* Zr10Sn3Bi3 (space group P-62m): r²SCAN permittivity at 633 nm (ε1) 2.7, permittivity at 633 nm (ε2) 19
* AlCu$_{3}$Ca$_{2}$ (space group No. 194): r²SCAN permittivity at 633 nm (ε1) -10, permittivity at 633 nm (ε2) 17
* AuPd$_{12}$B$_{4}$ (space group No. 204): r²SCAN permittivity at 633 nm (ε1) -3.1, permittivity at 633 nm (ε2) 22
* IrRu$_{2}$Ni$_{2}$ (space group No. 11): r²SCAN permittivity at 633 nm (ε1) -14, permittivity at 633 nm (ε2) 44
* ZnAu$_{3}$Pd$_{4}$ (space group No. 139): r²SCAN permittivity at 633 nm (ε1) -8.6, permittivity at 633 nm (ε2) 18
* Ti2Pd9Pt (space group P4/mmm): r²SCAN permittivity at 633 nm (ε1) -7.2, permittivity at 633 nm (ε2) 37
* AuCa$_{2}$Si (space group No. 11): r²SCAN permittivity at 633 nm (ε1) -3.7, permittivity at 633 nm (ε2) 15
* Cu$_{4}$Zr$_{3}$Ge$_{4}$ (space group No. 71): r²SCAN permittivity at 633 nm (ε1) 11, permittivity at 633 nm (ε2) 20
* AlIn$_{6}$Mg$_{5}$ (space group No. 71): r²SCAN permittivity at 633 nm (ε1) -37, permittivity at 633 nm (ε2) 26
* Ir$_{2}$SrB$_{2}$ (space group No. 70): r²SCAN permittivity at 633 nm (ε1) 8.5, permittivity at 633 nm (ε2) 13
* Al$_{7}$Ag$_{16}$Y$_{6}$ (space group No. 225): r²SCAN permittivity at 633 nm (ε1) -9.6, permittivity at 633 nm (ε2) 12
* CaAg5 (space group F-43m): r²SCAN permittivity at 633 nm (ε1) -14, permittivity at 633 nm (ε2) 7.8
* InAu$_{2}$Mg$_{2}$Sr (space group No. 164): r²SCAN permittivity at 633 nm (ε1) -3.2, permittivity at 633 nm (ε2) 20
* Pt$_{5}$Hf (space group No. 65): r²SCAN permittivity at 633 nm (ε1) 5.8, permittivity at 633 nm (ε2) 25
* Au$_{9}$PtPd$_{2}$ (space group No. 123): r²SCAN permittivity at 633 nm (ε1) -6.8, permittivity at 633 nm (ε2) 14
* V4InGaC2 (space group P-6m2): r²SCAN permittivity at 633 nm (ε1) 10, permittivity at 633 nm (ε2) 24